{"compound": "the transition state in the aqueous oxidation of the Si-Sb bond of SiH2(OH)-SbH2 (a cluster model of antimony-doped silicon) by peracetic acid with HF", "system": "3 further explicit waters, etchant at 1 mol/L, its parts already together, one-step oxidation; at this point: Si-O forms, Sb-O forms, Si-Sb breaks, O-O breaks and 5 H transfers", "method": "B3LYP-D4/C-PCM", "internuclear distance of the scissile Si–Sb bond to the leaving group [Å]": 2.622, "modulus of the imaginary frequency ωi [1/cm]": 489, "incipient Si–O bond length [Å]": 2.104, "∠(forming bond, bond to LG) [degrees]": 82}